## La3LuS6 [P3m1, no. 156]
DFT-r2SCAN results
mean electron mass: 0.81 electron masses

## Al6P2AsSb3 [P3m1]
DFT-HSE06 results
mean electron mass: 0.36 electron masses

## CsNO3 (caesium nitrate) [Pmmn, no. 59]
DFT-PBEsol results
mean electronic relative permittivity: 2.532
long-wavelength refractive index (mean over directions): 1.591
experiment: CsNO3 (hexagonal, P31): refractive index = 1.55

## CoPtMn [Imm2, no. 44]
PET-OMat-S (machine-learned potential) results
lowest optical phonon at the zone centre (negative if imaginary): 141.4 cm⁻¹

## BeGaAlTe4 [I-4, no. 82]
DFT-PBEsol results
remark: without LO-TO splitting
top optical phonon: 466 cm⁻¹

## Ag2MnPbS4 [I-42m, no. 121]
DFT-PBEsol results
elastic constant C44: 9.88 GPa
largest spin moment on one atom: 2.809 μB

## LaCoGa3 [I4mm, no. 107]
DFT (LDA) results
volume: 17.9 Å³ per atom

## Ge3S5Se [Cm, no. 8], (001) biaxial strain, ε = +3%
r²SCAN+rVV10 results
energy relative to the unstrained cell: 9.156 meV/atom
mean in-plane stress, positive in tension: 2.224 GPa